DFT results

We ran optB88-vdW//rev-vdW-DF2 on the reaction Ir(MeCp)* + H* → Ir* + MeCpH* on Ir(100) (MeCpH: 1-methylcyclopentadiene) (remark: the same calculation in rev-vdW-DF2 missed its lab check; only an estimate, as no saddle converged) and found that its ETS − EIS, with the reactants adsorbed separately as the initial state is 2.04 eV. We ran RPBE//rev-vdW-DF2 on the reaction Ru(tmm)(CO)3* + O* → Ru(CO)3* + CH2C(CH2)CH2O* on Ru(10-11) (tmm: trimethylenemethane) (remark: only an estimate, as no saddle converged) and found that its ETS − EIS, with the reactants adsorbed separately as the initial state is 1.84 eV.